Calculated properties

We ran r2SCAN+rVV10 on the reaction Si-H* + RuCpEt(CO)2 → Si-RuEt(CO)2* + CpH (RuCpEt(CO)2 = dicarbonyl(cyclopentadienyl)(ethyl)ruthenium) on 2×1-reconstructed Si(100) with both atoms of each dimer terminated by one H apiece (1.18 nm² cell) and found that its length of the new Ru-Si bond in the product is 2.38 Å.